Computed values

[DFT (PBEsol)] Sr2CaIn4O9 (R32) (remark: doubtful: the cell and its end members may not have kept one structure): enthalpy of mixing ΔH_mix from the R32 end members Sr3In4O9 and Ca3In4O9 = 9.125 meV atom⁻¹